Compound; Symmetry; Case; Functional; Remark; Mean outward shift of the defect site's first shell of neighbours [Å]; Largest shift of a host atom [Å]
Ba₃HfTi₂O₉; Cmm2; neutral V_O (next to 1 Hf and 1 Ti), 30-site supercell; DFT (PBEsol); -; 0.103; 0.123
wurtzite cadmium monosulfide; P6₃mc; neutral V_S, 36-site supercell; DFT (r2SCAN); -; -0.279; 0.630
ordered Sn₀.₅Ge₀.₅O₂; Cmmm; neutral V_Sn, 24-site supercell; DFT (LDA); -; 0.035; 0.166
FeAl2B6; C2/m; neutral B vacancy (site 2 of 3), 27-atom cell; DFT (PBEsol); -; 0.008; 0.152
ordered Ga₀.₅Al₀.₅N; Pmc2₁; neutral V_N (site 2 of 2), 32-site supercell; DFT (PBE); -; -0.056; 0.123
α-hafnium nitride bromide; -; neutral V_Br, 24-site supercell; PBE+D3(BJ); -; 0.022; 0.107
Ge11Si3; P1; neutral Ge vacancy (site 1 of 11), 42-atom cell; DFT (PBEsol); -; -0.379; 0.409
ordered Cd₀.₅Zn₀.₅O; P3m1; neutral V_Cd (site 2 of 3), 36-site supercell; DFT (PBEsol); -; 0.113; 0.238
nitratine (nitrate of soda); -; neutral V_N, 40-site supercell; DFT (PBEsol); -; -0.362; 1.064
MoFe2Al; I4/mmm; neutral Al-on-Mo antisite, 32-atom cell; DFT (r2SCAN); -; 0.014; 0.015
WMo₂CrN₄; P-3m1; neutral V_N (next to 3 Cr and 3 Mo), 32-site supercell; DFT (PBE); -; 0.033; 0.073
ordered GaSe₀.₇₅S₀.₂₅; P3m1; neutral V_Ga (site 3 of 4), 32-site supercell; PBE+D3(BJ); -; -0.603; 1.171
ZrMoN₂; P-6m2; neutral V_N, 36-site supercell; DFT (PBEsol); -; 0.007; 0.070
YScInN₃; P3m1; neutral In_Sc, 24-site supercell; DFT (PBEsol); -; 0.051; 0.068
Hf₃NbN₄; Pm-3m; neutral Hf_Nb, 32-site supercell; DFT (PBE); -; -0.035; 0.035
calcium boride; Pm-3m; neutral V_B, 56-site supercell; DFT (r2SCAN); -; 0.017; 0.069
Mg₂PtSi; P6₃/mmc; neutral Pt_Si, 32-site supercell; DFT (LDA); -; 0.206; 0.206
ordered PbS₀.₅Se₀.₅; R-3m; neutral V_S, 28-site supercell; DFT (PBE); -; -0.014; 0.071
YAuO2; P63/mmc; neutral O vacancy, under -1.5% of biaxial strain in the (0001) plane, 32-atom cell; DFT (PBE); -; -0.186; 0.849
ScYO₃; R3c; neutral V_Sc, 30-site supercell; DFT (PBEsol); -; 0.201; 0.214
K4NaCl5; C2/m; neutral K vacancy (site 2 of 2), 30-atom cell; DFT (PBEsol); -; 0.131; 0.185
zinc-blende cadmium(II) telluride; F-43m; neutral V_Te, 32-site supercell; DFT (LDA); -; -0.623; 0.623
ordered In₀.₅Ga₀.₅Se; P3m1; neutral Ga_In (site 3 of 3), 36-site supercell; r2SCAN+D3(BJ); -; -0.152; 0.168
rock-salt chromium(III) nitride; -; neutral V_N, 32-site supercell; DFT (PBEsol); "not the ground state; doubtful"; 0.106; 0.106
MgAg₂; Cmcm; neutral V_Ag, 36-site supercell; DFT (PBEsol); -; -0.029; 0.161
antimony selenide iodide; P2₁/c; neutral Se_I, 36-site supercell; PBE+D3(BJ); -; -0.242; 0.244
Pt₄CuAl₁₀; I4/mmm; neutral V_Pt (site 1 of 2), 30-site supercell; DFT (PBE); -; -0.050; 0.077
In₂CO; P3m1; neutral V_C, 36-site supercell; DFT (PBE); -; 0.059; 0.272
chromic fluoride; R-3c; neutral V_F, 32-site supercell; DFT (PBEsol); -; 0.000; 0.071
trigermanium tetranitride; P31c; neutral V_N (site 4 of 4), 28-site supercell; DFT (PBEsol); -; -0.092; 0.092
RuCoAl₄; R-3m; neutral V_Al (10-fold site), 24-site supercell; DFT (PBEsol); -; -0.093; 1.013
ordered WGe₀.₇₅Si₁.₂₅; Pm; neutral Si_W (site 1 of 4), 24-site supercell; DFT (PBEsol); -; 0.017; 0.214